crystal, space group, case, method, remark, result
fluorite calcium fluoride, -, "H–Na complex (Hᵢ–Na_Ca), energetically preferred configuration in each charge state", DFT-r2SCAN, not checked against measurements, "relaxation volume ΔV_rel of the 0 charge state 3.9 Å³; lowest (most negative or least positive) strain derivative of the formation energy among defect orientations, (001) biaxial tension, q = 0 -68 meV/%; (dE_f/dε_∥)_max over orientations, (001) biaxial strain, tension positive, q = 0 -13 meV/%; lowest slope of formation energy vs. tensile strain among defect orientations, uniaxial stress along [110], charge 0 -45 meV/%; strain derivative of the defect formation energy for uniaxial stress along [110] (tensile strain positive), charge state 0, maximum over defect orientations 9 meV/%"
hafnium diboride, "P6/mmm, No. 191", "F at an interstitial site, energetically preferred site, F with 3 Hf and 8 B neighbors", DFT-r2SCAN, "rough, from a coarse k-mesh", V_rel 12.4 Å³
sinoite (disilicon dinitride oxide), -, "N–Al complex (N_O–Al_Si), energetically preferred configuration in each charge state", DD-r²SCAN, the pair may not be bound; not checked against measurements, "relaxation volume in charge state -1 with the Fermi level at the valence band maximum 11.2 Å³; relaxation volume for q = -1, EF at the CBM 1.1 Å³"
zirconium orthosilicate, "I4₁/amd, No. 141", "Y–Y complex (Y_Zr–Y_Zr), energetically preferred configuration in each charge state", DFT-HSE06, not checked against measurements, "relaxation volume in charge state -1 with the Fermi level at the valence band maximum 17.7 Å³; relaxation volume for q = -1, EF at the CBM 13.3 Å³"